{"formula": "CaLaFeTaO6", "sg": "Pc", "xc": "r²SCAN+U", "electron band mass [m0]": 7.00}
{"formula": "BaBiIO6", "sg": "P312, trigonal", "xc": "r²SCAN", "electron band mass [m0]": 2.60}
{"formula": "TiV(PO4)3", "sg": "R3c, rhombohedral", "xc": "r²SCAN", "electron band mass [m0]": 5.10}
{"formula": "LiPaGeS4", "sg": "Imma, orthorhombic", "xc": "r²SCAN", "electron band mass [m0]": 6.80}
{"formula": "MnHClF2", "sg": "P2_1/m, monoclinic", "xc": "r²SCAN+U+rVV10", "electron band mass [m0]": 0.51}
{"formula": "CaAsSe3", "sg": "P21/c", "xc": "r²SCAN+rVV10", "electron band mass [m0]": 1.70}
{"formula": "Ba5SiO4Br6", "sg": "C2/c", "xc": "r²SCAN+rVV10", "electron band mass [m0]": 0.61}
{"formula": "Sr2CoIrO6", "sg": "P-1, triclinic", "xc": "r²SCAN+U", "electron band mass [m0]": 2.00}